Simulation summary

Q: What does r²SCAN+U give for Sc3CrO6 (R-3)?
A: The net magnetization is 0.30 μB/atom.

Q: What does r²SCAN give for tetragonal YZrCu4 (P4/mmm)?
A: The net magnetization is 0.00 μB/atom.

Q: What does r²SCAN give for MgPd14Cu (Amm2)?
A: The net magnetization is 0.25 μB/atom.

Q: What does r²SCAN give for tetragonal Rh2NiSb (P4/mmm)?
A: The net magnetization is 0.23 μB/atom.

Task: estimate the r²SCAN result for monoclinic V2RuIr (P2_1/m).
Answer: net magnetization 0.14 μB/atom

Task: estimate the r²SCAN result for Na3Cd2RhO6 (C2/m).
Answer: net magnetization 0.00 μB/atom

Q: What does r²SCAN+U give for monoclinic Mn3O4(OH)2 (C2/m)?
A: The net magnetization is 0.00 μB/atom.

Q: What does r²SCAN give for Cr2Rh3Pt3 (Pmmm)?
A: The net magnetization is 0.00 μB/atom.

Task: estimate the r²SCAN+U+rVV10 result for tetragonal Ag5CuCl8 (I-4).
Answer: net magnetization 0.12 μB/atom

Q: What does r²SCAN+U give for tetragonal Ba2CoRhO6 (I4/mmm)?
A: The net magnetization is 0.60 μB/atom.

Q: What does r²SCAN+U+rVV10 give for tetragonal Cs2NiBrCl6 (I4/mmm)?
A: The net magnetization is 0.00 μB/atom.

Q: What does r²SCAN give for monoclinic LaRuO4F (C2/m)?
A: The net magnetization is 0.00 μB/atom.

Task: estimate the r²SCAN result for orthorhombic Ti3FeC (Cmcm).
Answer: net magnetization 0.00 μB/atom

Task: estimate the r²SCAN result for tetragonal TiCoIr6 (P4/mmm).
Answer: net magnetization 0.00 μB/atom

Task: estimate the r²SCAN result for TlAg3F7 (Cm).
Answer: net magnetization 0.09 μB/atom

Task: estimate the r²SCAN result for tetragonal La2MgCo (P4/mmm).
Answer: net magnetization 0.26 μB/atom